Simulation summary

When the reaction N-AlEt2* + N2H4 → N-AlEt(NHNH2)* + C2H6 (co-reactant's ligand exchange; following N-H* + AlEt3 → N-AlEt2* + C2H6; the grafted Al is bonded to one N and one NH2 of the surface) on AlN(10-10), with one NH2 on each top Al and one H on each top N (0.93 nm² cell) is calculated with r²SCAN+rVV10, the Bader charge of the reacting Al atom at the transition state is 2.47 e, the Bader charge of the reacting C atom at the transition state is -0.46 e, the Bader charge of the reacting N atom at the transition state is -1.03 e and the Bader charge of the reacting H atom at the transition state is 0.41 e.

When the reaction H* + H* → H2(g) (recombinative desorption) at two bonded surface atoms (Si-H and Si-H) on hydrogen-passivated silicon (110) surface (1.25 nm² supercell) is calculated with transition-state theory on HSE06-D3(BJ)//r²SCAN+rVV10 (remark: r2SCAN+rVV10 missed its lab check on barriers), the log10 of the rate constant in s⁻¹ at 400 °C is -7.2, the log10 of the rate constant in s⁻¹ at 600 °C is -2.4, the log10 of the rate constant in s⁻¹ at 800 °C is 0.6 and the log10 of the rate constant in s⁻¹ at 1000 °C is 2.6.

We ran LAK on r²SCAN geometries on an In atom (bonded to 4 O and 1 H; to 5 O without the defect; 1.88 Å from the defect) at interstitial H (charge -1; as H on metal; nearest metals Zn at 1.7 Å, In at 1.9 Å, Zn at 2.7 Å, Ga at 2.9 Å and Zn at 3.4 Å) in amorphous mixed oxide of indium, gallium and zinc in the atomic proportions 1:1:2 (remark: such values missed their lab check, which had only other elements; a learned potential made the glass; usually not the lowest form at this charge; includes a lasting rearrangement of the glass) and found that its nuclear quadrupole interaction constant C_Q(¹¹⁵In) is 258 MHz.

When an O atom (bonded to 2 In and 1 Ga; 3.84 Å from the defect) at an O vacancy (charge +2; the missing O was bonded to 3 In and 1 Zn; nearest metals Zn at 1.7 Å, In at 2.2 Å, In at 2.3 Å, Ga at 3.1 Å and Ga at 3.3 Å) in InGaZnO<sub>4</sub> in the amorphous phase is calculated with r2SCAN meta-GGA (remark: such values missed their lab check; a learned potential made the glass; includes a lasting rearrangement of the glass), the electric quadrupole coupling constant C_Q of the O-17 nucleus is 4.37 MHz and the asymmetry parameter η of the electric field gradient tensor is 0.39.